When Ba$_{2}$SrMnReO$_{8}$ [R3m, no. 160] is calculated with DFT (PBEsol), the formation enthalpy is -2.24 eV per atom. We ran HSE06 hybrid DFT on NiAs-type scandium monotelluride and found that its atomic volume is 25.4 Å3/atom. We ran MACE-MPA-0 (machine-learned potential) on PtSi$_{2}$ [Pnnm, no. 58] and found that its maximum zone-centre phonon frequency ω$_{max}$ of the modelled cell is 419.5 1/cm. We ran PET-OMat-S (machine-learned potential) on Ti$_{4}$PdPt$_{3}$Ge$_{4}$ [P$\bar{4}$3m, no. 215] and found that its transverse sound velocity v$_{t}$ of the polycrystalline aggregate is 2.475 km/s and its elastic-constant Debye temperature T$_{D}$ is 316.5 K. We ran DFT (PBEsol) on Nb$_{2}$WVC$_{4}$ [P3m1, no. 156] and found that its DOS near E$_{F}$ (about ±0.2 eV) is 0.742 states/eV per atom, its G$_{Hill}$ is 140.5 GPa, its E$_{VRH}$ is 366.7 GPa, its elastic stiffness c11 is 527.1 GPa, its elastic stiffness c12 is 195.8 GPa and its elastic stiffness c13 is 158.3 GPa. When stannite CuZn$_{2}$GaSe$_{4}$ [I$\bar{4}$2m, no. 121] is calculated with DFT (PBEsol), the formation enthalpy is -0.56 eV per atom. We ran r2SCAN+rVV10 on ordered Zn$_{0.2}$Cd$_{0.8}$S$_{0.4}$Se$_{0.6}$ [R3m, no. 160] (-1% (0001) biaxial strain) and found that its computed smallest valence-to-conduction band gap at the same k-point is 1.005 eV. When MnRh$_{2}$Si [Fm$\bar{3}$m, no. 225] is calculated with HSE06 hybrid DFT, the net spin moment is 1.26 μ_B/atom. We ran optB88-vdW on Heusler MnRh$_{2}$Al and found that its atomic volume is 13.8 Å3/atom. When Mg$_{3}$Zn$_{3}$S$_{2}$Se$_{4}$ [Cm, no. 8] is calculated with HSE06 hybrid DFT (remark: doubtful), the orientationally averaged effective hole mass (harmonic average) is 0.489 m_e. We ran DFT-LDA on Nb$_{2}$PtPd [P4/mmm, no. 123] and found that its min. optical phonon freq. at Γ (imag. as negative) is 110.1 1/cm. When ordered Sc$_{0.25}$Ga$_{0.25}$Al$_{0.5}$N [Pm, no. 6] (under biaxial strain of -1.5% in the (100) plane, other dimensions fixed) is calculated with DD-RSH-CAM, the computed electronic band gap is 5.05 eV. When Cr$_{3}$Mo$_{2}$WB$_{6}$ [C2, no. 5] is calculated with r2SCAN meta-GGA, the atomic volume is 9.3 Å3/atom. We ran DFT (PBEsol) on Sc$_{2}$Te [I4/mmm, no. 139] (-3% (001) biaxial strain) and found that its atomic volume is 21.0 Å3/atom. When W$_{3}$Ti [Pm$\bar{3}$n, no. 223] is calculated with r2SCAN meta-GGA, the room-temperature resistivity is 67.8 micro-ohm cm. We ran r2SCAN meta-GGA on Sr$_{2}$TiRuO$_{6}$ [I4/m, no. 87] and found that its DOS near E$_{F}$ (about ±0.2 eV) is 0.212 states/eV per atom, its degree of spin polarisation around E$_{F}$ is -100 % and its maximum atom-resolved spin moment is 1.250 μB. We ran DFT-LDA on ordered Sr$_{0.5}$Ca$_{0.5}$ZrO$_{3}$ [Imm2, no. 44] and found that its atomic volume is 13.0 Å3/atom. When Li$_{2}$AuCu$_{3}$ [P4/mmm, no. 123] is calculated with MACE-MPA-0 (machine-learned potential) (remark: without LO-TO splitting), the maximum zone-center phonon frequency (no LO-TO splitting) is 417 1/cm. We ran HSE06 hybrid DFT on YAuOS [Cmme, no. 67] and found that its atomic volume is 17.7 Å3/atom. When stannite copper zinc tin selenide (under biaxial strain of +2% in the (110) plane, other dimensions fixed) is calculated with r2SCAN meta-GGA, the min. optical phonon freq. at Γ (imag. as negative) is 62.16 1/cm. We ran HSE06 hybrid DFT on ordered Mg$_{0.25}$Zn$_{1.75}$Ge [P$\bar{4}$3m, no. 215] and found that its bulk modulus B$_{0}$ is 66 GPa. We ran AM05 on CdZnSn [P6$_{3}$mc, no. 186] and found that its atomic volume is 22.1 Å3/atom. We ran vdW-DF2 on WMo$_{2}$S$_{5}$Se [P3m1, no. 156] and found that its orientationally averaged effective hole mass (harmonic average) is 1.029 m_e. We ran HSE06 hybrid DFT on SnFCl [P4/nmm, no. 129] (remark: without LO-TO splitting) and found that its maximum zone-center phonon frequency (no LO-TO splitting) is 287 1/cm. We ran AM05 on YGaN$_{2}$ [P$\bar{4}$m2, no. 115] and found that its electron effective mass is 0.22 m_e. When HfTi$_{2}$Pt$_{4}$P$_{4}$ [I$\bar{4}$2m, no. 121] is calculated with PBE0-1/3+SOC, the computed electronic band gap is 2.46 eV. When Rh$_{3}$IrAl$_{4}$ [P4/mmm, no. 123] is calculated with BEEF-vdW, the atomic volume is 13.7 Å3/atom. When K$_{2}$SiF$_{2}$Cl$_{4}$ [C2/m, no. 12] is calculated with r2SCAN meta-GGA, the electron effective mass is 0.63 m_e. When NaTlSe$_{2}$ [P$\bar{6}$m2, no. 187] is calculated with WC, the G$_{Hill}$ is 11.44 GPa, the E$_{VRH}$ is 30.49 GPa, the elastic stiffness c11 is 35.61 GPa, the elastic stiffness c12 is 20.58 GPa, the elastic stiffness c13 is 27.17 GPa and the elastic stiffness c33 is 71.41 GPa. When NbNiCuAl [P-6m2] is calculated with r2SCAN meta-GGA, the density is 7.294 g/cm^3, the avg. NN distance r$_{NN}$ is 2.476 Å, the lattice constant a is 4.073 Å, the c is 7.673 Å and the mean first-shell distance at the Nb site is 2.743 Å. When HfTiCu [P4/nmm, no. 129] is calculated with DFT (PBEsol), the ρ$_{0λ}$ along c is 21.95 10⁻¹⁶ Ω m², the Poisson's ratio (Hill) is 0.306, the polycrystalline P-wave velocity is 4.659 km/s, the transverse sound velocity v$_{t}$ of the polycrystalline aggregate is 2.462 km/s and the elastic-constant Debye temperature T$_{D}$ is 322.4 K. We ran mBJ on SrPtWO$_{6}$ [P312, no. 149] (remark: doubtful) and found that its electron effective mass is 3.25 m_e.